Calculated properties

HSE run on NaKS (Pnma, orthorhombic) finished: computed band gap = 3.6 eV
HSEsol run on Li3Cs3TeSe2 (Pmmn, orthorhombic) finished: total magnetic moment per atom = 0.0 μ_B/atom